Calculated properties

[PET-OMAD-S (machine-learned potential)] Zn4Sn3SiP8 (space group C2, No. 5): incompressibility = 74 GPa
[DFT (PBEsol)] HfZrMnSi2 (space group C2/m, No. 12): incompressibility = 171 GPa
[DFT (PBEsol)] MnAg3S4 (space group I-42m, No. 121): incompressibility = 72 GPa
[DFT (PBEsol)] Hf2Zr3N5 (space group I4/mmm): incompressibility = 276 GPa